Simulation summary

At the SCAN level, Al4AuNi (space group P3m1, No. 156) (remark: doubtful: it includes the strain energy of another functional's geometry) shows a formation energy of -0.3 eV/atom.

According to HSE06, HfSnSSe3 (space group Pm, No. 6) (remark: doubtful: it includes the strain energy of another functional's geometry) has a formation energy of -0.9 eV/atom.

At the r²SCAN level, Ru4RhHf5 (space group P4/mmm, No. 123) shows a formation energy of -0.9 eV/atom.

At the PBEsol level, TiLaSbO6 (space group P312, No. 149) shows a formation energy of -2.7 eV/atom.

At the MACE-MPA-0 (machine-learned potential) level, Fe3Pd2Co3 (space group P3m1, No. 156) shows a formation energy of 0.1 eV/atom.

According to PBEsol, HgZn2Se2Te (space group Cm, No. 8) has a formation energy of -0.4 eV/atom.

At the BLYP level, PtTa8 (space group I4/mmm, No. 139) (remark: doubtful: it includes the strain energy of another functional's geometry) shows a formation energy of -0.2 eV/atom.

According to PBEsol, TaK3Se3Te (space group Cmc21, No. 36) has a formation energy of -1.0 eV/atom.

At the PBEsol level, CoSc5 (space group C2/m, No. 12) shows a formation energy of -0.1 eV/atom.

At the N12 level, MgCaRb2Sb2 (space group I4mm, No. 107) (remark: doubtful: it includes the strain energy of another functional's geometry) shows a formation energy of -0.5 eV/atom.

At the r²SCAN level, AsTe2 (space group C2/m, No. 12) shows a formation energy of 0.1 eV/atom.

At the RPA@r²SCAN level, PN2F5 (space group Immm, No. 71) shows a formation energy of -1.9 eV/atom.

At the PBEsol level, Ni3CrSe2S2 (space group Cmm2, No. 35) shows a formation energy of -0.5 eV/atom.

According to r²SCAN, InAlRh2O8 (space group P-1, No. 2) has a formation energy of -1.5 eV/atom.

At the r²SCAN-L level, La4Pt2Pd2As3P (space group C2) (remark: doubtful: it includes the strain energy of another functional's geometry) shows a formation energy of -1.4 eV/atom.

At the revTPSS level, Pt5ScSb (space group P4/mmm, No. 123) (remark: doubtful: it includes the strain energy of another functional's geometry) shows a formation energy of -0.7 eV/atom.